DFT results

[HSE06 on r2SCAN geometries] amorphous indium-zinc oxide (1:1 In:Zn), Zn atom (bonded to 4 O at 1.87 to 2.19 Å), pristine structure from quench run 6 (remark: such values missed their lab check; a learned potential made the glass): ⁶⁷Zn NMR quadrupolar coupling parameter C_Q = 28.5 MHz
[harmonic transition-state theory on optB88-vdW//rev-vdW-DF2] reaction NiCp(NO)* → Ni(NO)* + (Cp)* on Si-terminated NiSi2(111) precovered with 5.2 CH3 per nm², periodic surface cell of 1.15 square nanometres (remark: the same calculation in rev-vdW-DF2 missed its lab check on clean surfaces' barriers; may be too fast, as any rise to the separated fragments isn't counted): log10 of the rate constant of the forward reaction in s⁻¹ at 200 °C = 0.8, log10 of the rate constant of the forward reaction in s⁻¹ at 300 °C = 3.0, log10 of the rate constant of the forward reaction in s⁻¹ at 400 °C = 4.6, log₁₀ of the reaction probability per gas-surface collision at 300 °C, without blocking by the layer = -4.4
[RPBE on rescaled r2SCAN geometries] titanium monosilicide (Pnma, #62), freestanding nanowire (growth direction [001], diameter 1.06 nm), 30 atoms per unit cell, composition Ti₁₅Si₁₅ (remark: not checked against measurements): energy per atom relative to the bulk crystal at 0 K = 0.598 eV per atom, excess energy per unit nominal surface area at 0 K = 1.69 J/m^2
[PW6B95-D3(BJ)//ωB97X-D3(BJ)] the reactant complex of the gas-phase protolysis Ir(CH2CHCHCH2)Cp + HCl → Ir(CH2CHCHCH2)Cl + CpH, singlet (remark: not checked against measurements): ΔH(298 K) relative to separated reactants = -30.8 kJ mol⁻¹
[HSE06 on r2SCAN geometries] In-Ga-Zn oxide (amorphous, 1:3:6 metal atomic ratio), Zn atom (bonded to 4 O at 1.91 to 2.10 Å), pristine structure from quench run 7 (remark: such values missed their lab check; a learned potential made the glass): ⁶⁷Zn NMR quadrupolar coupling parameter C_Q = 25.7 MHz
[DFT-PBEsol] perovskite cell of 8 PbTiO₃ units with 2 of its titanium atoms replaced by zirconium, one special quasirandom structure relaxed to zero stress, space group P4mm, pseudocubic a ≤ b ≤ c (remark: not checked against measurements; functionals give different forms of the perovskite cell): lattice parameter a = 3.922 angstrom, b lattice parameter = 3.922 angstrom, unit-cell edge length c = 4.274 angstrom, cell volume per formula unit = 65.76 Å³, mean bridging-anion bond angle between neighbouring octahedra = 165.4 deg
[DFT (r2SCAN)] amorphous In-Zn oxide (In:Zn = 5:1), O atom (bonded to 3 In; 3.61 Å from the defect) at interstitial H (charge -1; as H on metal; nearest metals In at 1.7 Å, In at 2.5 Å, In at 3.1 Å, In at 3.3 Å and In at 3.4 Å) (remark: such values missed their lab check; a learned potential made the glass; usually not the lowest form at this charge; includes a lasting rearrangement of the glass; the sign means little, as η is near 1): ¹⁷O quadrupolar coupling constant C_Q = 2.98 MHz, electric-field-gradient (EFG) asymmetry η = 0.92
[DFT (r2SCAN)] amorphous In-Ga-Zn oxide (In:Ga:Zn = 3:1:1), Ga atom (bonded to 4 O; 3.19 Å from the defect) at interstitial H (charge -1; as H on metal; nearest metals In at 1.8 Å, In at 2.0 Å, Ga at 3.2 Å, Zn at 3.3 Å and Ga at 3.5 Å) (remark: such values missed their lab check; a learned potential made the glass; usually not the lowest form at this charge): gallium-71 quadrupolar coupling C_Q = 15.7 MHz, electric-field-gradient (EFG) asymmetry η = 0.72
[hybrid DFT (HSE06)] monoclinic hafnium(IV) oxide (P2₁/c, #14), Zr-O pair (Zr(Hf)–Oᵢ), charge +1, spin 1/2, about C1 symmetry, nucleus: Zr with 8 O at 2.10 to 2.29 Å, part of the defect, 2.18 Å from the atom with the most spin (remark: this charge is never the stable one; the isotropic part is numerically unsure by about 3 MHz; the isotropic part lacks core polarization): ⁹¹Zr Fermi contact term A_iso = 9.56 MHz
[rev-vdW-DF2] clean (10-10) facet of GaN, ordered monolayer of the phosphonic acid C6H7O3P (R-PO(OH)2 → RPO3H* + H*, R = phenyl, H* on a surface anion), surface density 3.04 molecules per nm², 1 in each cell (remark: not checked against measurements; protons moved, so the layer isn't quite the equation's product): ΔE_rxn per molecule (vs uncoated surface + gas, negative if favourable) = -5.39 eV, area-normalised energy of reaction between the uncoated substrate and the vapour (negative when exothermic) = -16.4 eV/nm²
[r2SCAN+rVV10//rev-vdW-DF2] decomposition of surface-bound CH₃OH to surface-bound CH₃O and H on Ru(0001) with 9.8 coadsorbed CO per nm², periodic surface cell of 1.02 square nanometres (remark: the same calculation in rev-vdW-DF2 missed its lab check on clean surfaces' barriers; the barrier may be too high, as the path starts above the reactants' lowest state; any barrier to entering the layer is left out): TS energy vs. gas-phase reactant = -0.16 eV
[HSE06-D3(BJ)//r2SCAN+rVV10] H:Si(100)-2×1 with both atoms of every dimer singly terminated, reaction Si-H* + Sn(iPr)(NMe2)3 → Si-Sn(iPr)(NMe2)2* + HNMe2 (ligand exchange on a hydrogen-ended surface), computational cell spanning 1.18 nm^2 (remark: its k-points omit Γ, so the gap may be too wide): energy of the slab's lowest unoccupied state relative to the vacuum level after reaction and removal of any gas-phase product = -3.18 eV